SbI3Br2Cl6 in P-1, triclinic by r2SCAN+rVV10 => energy above hull 0.0 meV/atom, cohesive energy 2.03 eV/atom, density 3.70 g/cm³, formation energy with spin-orbit coupling -0.527 eV/atom
CoIr2 in Immm, orthorhombic by r²SCAN => elastic constant (C44) 200 GPa, elastic constant (C55) 119 GPa, elastic constant (C66) 213 GPa
Na6SrBr8 in Fm-3m, cubic by r2SCAN+rVV10 => formation energy -1.90 eV/atom
Ca2IrCuAl in Imm2, orthorhombic by r²SCAN => states at the Fermi level 0.43 per eV per atom